formula & space group & case & functional & remark & formation enthalpy [eV per atom] & experiment \\
\hline
Sr$_{2}$Co$_{2}$Ge & No. 43 & - & GGA-PBE & - & -0.01 & - \\
ordered Na$_{0.5}$Li$_{0.5}$YSe$_{2}$ & No. 8 & - & SevenNet-l3i5 (machine-learned potential) & - & -1.68 & - \\
Cu$_{3}$GeO$_{4}$ & No. 8 & - & MACE-MPA-0 (machine-learned potential) & doubtful: it includes the strain energy of another functional's geometry & -0.68 & - \\
RbLiSO & No. 156 & - & SevenNet-0 (machine-learned potential) & - & -0.94 & - \\
MnHg$_{2}$S$_{3}$ & No. 119 & - & MACE-MPA-0 (machine-learned potential) & - & -0.29 & - \\
ordered YSc$_{2.5}$Al$_{0.5}$N$_{4}$ & No. 21 & - & PET-OMat-S (machine-learned potential) & - & -1.71 & - \\
ordered Ga$_{1.5}$Al$_{0.5}$NP & No. 35 & - & MACE-MPA-0 (machine-learned potential) & - & -0.39 & - \\
CdMnS$_{2}$ & No. 8 & - & AM05 & - & -0.50 & - \\
ordered InP$_{0.25}$As$_{0.5}$Sb$_{0.25}$ & No. 160 & - & r²SCAN & doubtful: it includes the strain energy of another functional's geometry & -0.32 & - \\
ordered AlAs$_{0.5}$Sb$_{0.5}$ & No. 160 & - & PET-OMat-S+D3(BJ) (machine-learned potential) & - & -0.20 & - \\
W$_{2}$MoSi$_{6}$ & No. 12 & - & GGA-PBEsol & - & -0.50 & - \\
ScGa$_{2}$B$_{3}$N$_{6}$ & No. 8 & - & GGA-PBEsol & - & -0.70 & - \\
Co$_{4}$V$_{4}$Ge$_{7}$ & No. 139 & - & GGA-PBE & - & -0.23 & - \\
Sn$_{2}$GeC$_{7}$ & No. 44 & - & DFT-LDA & - & 1.04 & - \\
NbMoTe$_{4}$ & No. 187 & - & rev-vdW-DF2 & - & -0.34 & - \\
CdHF & No. 216 & - & PET-MAD-S 1.6 (machine-learned potential) & - & -0.93 & - \\
InBNP & No. 156 & - & rev-vdW-DF2 & - & 0.21 & - \\
ordered CoGe$_{0.125}$Si$_{0.875}$ & No. 6 & - & GGA-PBEsol & doubtful: it includes the strain energy of another functional's geometry & -0.57 & - \\
SiGa & I-4m2 & - & GGA-PBEsol & - & 0.20 & - \\
MnCu$_{7}$Sb$_{4}$ & No. 38 & - & SCAN & doubtful: it includes the strain energy of another functional's geometry & -0.01 & - \\
BaAl$_{2}$HfO$_{6}$ & No. 146 & - & GGA-PBEsol & doubtful: it includes the strain energy of another functional's geometry & -3.08 & - \\
cubic BaTiO$_{3}$ & - & starting symmetry: Pmmm & SevenNet-0 (machine-learned potential) & - & -3.13 & BaTiO3 (P4mm): formation enthalpy -1659.8 kJ/mol (298 K) \\
Pb$_{3}$HfTi$_{2}$O$_{9}$ & No. 8 & - & MACE-MPA-0+D3(BJ) (machine-learned potential) & - & -2.60 & - \\
InGaSe$_{3}$ & No. 194 & - & r²SCAN & - & -0.51 & - \\